Calculated properties

YCu3As2 (P-3m1), on the lattice of YCu3P2 / r2SCAN meta-GGA / average distance from each atom to its closest neighbor 2.467 angstrom / average nearest-neighbor distance at the 3-coordinate As site 2.373 angstrom
titanium selenide (Ti3Se2) (I4/mmm), fixed Hf3Se2 cell / rVV10 / electronic DOS in a window of about ±0.2 eV centered on the Fermi energy 0.702 states/eV per atom